Task: estimate the r²SCAN result for CoFe₃ (#74).
Answer: imaginary part of the interband dielectric function at 3 eV 17 and imaginary part of the interband dielectric function at 5 eV 5.6

Task: estimate the r2SCAN+rVV10 result for OsTh₂Br₂ (#166).
Answer: calculated band gap with SOC 0.00 eV